Simulation summary

According to HSE06@PBE, ordered Sn0.5Ge0.5Si2N4 (space group #6) has a computed widest gap near the Fermi level of 4.282 eV and a computed gap between filled and empty levels of 4.282 eV.

At the HSE level, Bi incorporated on the Sn sublattice (Bi_{Sn}) in antiperovskite Ca3SnO (space group #221) (1 out of 8) shows a computed widest gap near the Fermi level of 0.225 eV, a net spin moment of the cell of 1.002 μB and a largest spin moment on one atom of 0.014 μB.

According to HSE, In5Al2Sb7 (space group #8) has a computed widest gap near the Fermi level of 0.708 eV and a computed gap between filled and empty levels of 0.708 eV.

At the r²SCAN level, Sb substituting for Ag in AgAlO2 (space group P63/mmc) (1 in 8) shows a computed widest gap near the Fermi level of 0.970 eV and a computed gap between filled and empty levels of 0.000 eV. In experiments on undoped AgAlO2 (orthorhombic β, Pna21), the band gap is 2.95 eV.

According to B1WC, open-framework Si (Si24) has a computed widest gap near the Fermi level of 1.118 eV and a computed gap between filled and empty levels of 1.118 eV. Measurements on Si (Cmcm) find a band gap of 1.3 eV (Si24, orthorhombic, direct, approximate value).

According to r²SCAN+D3(BJ), Se incorporated on the Sn sublattice (Se_{Sn}) in Sn6SiO8 (space group #216) (Se doping level: 8.33%) (remark: doubtful: the cell's symmetry or starting geometry may have kept it from a lower structure) has a computed widest gap near the Fermi level of 1.394 eV and a computed gap between filled and empty levels of 1.394 eV.

According to evGW0@r²SCAN, Ca2HgI4 (space group R-3m) has a computed widest gap near the Fermi level of 5.576 eV and a computed gap between filled and empty levels of 5.576 eV.

At the HISS level, a 2D sheet of LaAt3 shows a computed widest gap near the Fermi level of 2.910 eV and a computed gap between filled and empty levels of 2.910 eV.

At the sX-LDA level, CuH3NCl (space group I213) shows a computed widest gap near the Fermi level of 3.750 eV and a computed gap between filled and empty levels of 3.750 eV.

According to HSE06+D3(BJ), Br incorporated on the I sublattice (Br_{I}) in CuI (space group #164) (1 out of 18) has a computed widest gap near the Fermi level of 2.960 eV and a computed gap between filled and empty levels of 2.960 eV. Measurements on undoped CuI (γ, cubic, F-43m) find a band gap of 3.12 eV (direct, at low temperature).

According to HSE, LiCa2NSe (space group P4/mmm) has a computed widest gap near the Fermi level of 1.847 eV and a computed gap between filled and empty levels of 1.847 eV.

According to HISS, ordered AlP0.6As0.2Sb0.2 (space group #160) has a computed widest gap near the Fermi level of 0.935 eV and a computed gap between filled and empty levels of 0.935 eV.

At the EV93 level, Cl incorporated on the O sublattice (Cl_{O}) in LaLuCu2O2Se2 (space group #99) (1 out of 8) shows a computed widest gap near the Fermi level of 1.106 eV and a computed gap between filled and empty levels of 0.000 eV.

According to HSE, K on the Rb site (9-fold site) in CdP₂Rb₄ (space group R3̄m) (1 in 16) has a computed widest gap near the Fermi level of 1.293 eV and a computed gap between filled and empty levels of 1.293 eV.

According to r²SCAN, Nb incorporated on the W sublattice (Nb_{W}) in ordered Mo0.5W0.5O3 (space group #99) (1 out of 4) has a computed widest gap near the Fermi level of 0.779 eV and a computed gap between filled and empty levels of 0.000 eV.

At the HSE level, As substituting for Zn (site 1 of 8) in ZnS (space group P3m1) (1 in 24) shows a computed widest gap near the Fermi level of 1.391 eV, a net spin moment of the cell of 1 μB and a largest spin moment on one atom of 0.333 μB. Measurements on ZnS (phase not stated) find a band gap of 3.8 eV (n-type).